According to SevenNet-l3i5 (machine-learned potential), FeGe4S2Te3 (space group Cm, No. 8) has a lowest Γ-point phonon frequency excluding acoustic modes (imaginary reported as negative) of 25.35 1/cm. According to EAM (force field), FeAg8 (space group I4/mmm, No. 139) (remark: not the ground state) has a lowest Γ-point phonon frequency excluding acoustic modes (imaginary reported as negative) of 88.53 1/cm. At the MACE-MPA-0 (machine-learned potential) level, Al8Mo4U (space group I4/mmm, No. 139) shows a lowest Γ-point phonon frequency excluding acoustic modes (imaginary reported as negative) of 66.48 1/cm. According to CHGNet 0.3.0 (machine-learned potential), InFeO4 (space group I4_1md, No. 109) has a lowest Γ-point phonon frequency excluding acoustic modes (imaginary reported as negative) of 32.36 1/cm. At the vdW-DF2 level, TaNbAs2 (space group Imm2) (-2.4% biaxial strain in the (001) plane) shows a lowest Γ-point phonon frequency excluding acoustic modes (imaginary reported as negative) of 118.2 1/cm. At the MACE-MPA-0 (machine-learned potential) level, GaInY4N2 (space group P-6m2, No. 187) shows a lowest Γ-point phonon frequency excluding acoustic modes (imaginary reported as negative) of 52.65 1/cm. At the PET-MAD-S 1.6 (machine-learned potential) level, InGaMgSe2STe (space group P1, No. 1) shows a lowest Γ-point phonon frequency excluding acoustic modes (imaginary reported as negative) of 72.24 1/cm. According to MACE-MPA-0 (machine-learned potential), Ga6NP4As (space group P3m1, No. 156) has a lowest Γ-point phonon frequency excluding acoustic modes (imaginary reported as negative) of 43.17 1/cm.